Simulation summary

HSE06 (partly with r2SCAN force constants) + T-matrix and Boltzmann transport predicts that a tellurium-for-carbon substitution (Te(C)) in β-SiC (charge +1, 1 unpaired electron, no free-carrier scattering, 1e20 defects/cm³) (remark: the same calculation in r2SCAN missed its lab check on dopants that give free carriers; the defect's scattering is probably a little low; leaves out scattering by the defect's spin or reorientation; may not be converged in the phonon mesh) has a κ_lat at 300 K with boundary scattering (L = 20 nm) of 29.5 W/(m·K), a κ_lat at 300 K with boundary scattering (L = 100 nm) of 62.3 W/(m·K) and a κ_lat at 300 K with boundary scattering (L = 1000 nm) of 95.8 W/(m·K).
r2SCAN on HSE06 geometries gives a titanium-for-zirconium substitution (Ti(Zr)) in monoclinic ZrO₂ (charge +1, spin 1/2, about C1 symmetry, nucleus: O with 3 Zr at 2.03 to 2.21 Å, 2.78 Å from the atom with the most spin) (remark: a lower, rearranged state exists) a ¹⁷O CQ of -1.33 MHz and an integrated spin magnetization in the atom's Voronoi volume of 0.049 electrons.